Calculated properties

| crystal | space group | functional | calculated E_gap [eV] |
|---|---|---|---|
| Fe3Yb2O7 | P63/mmc | r2SCAN meta-GGA | 0.00 |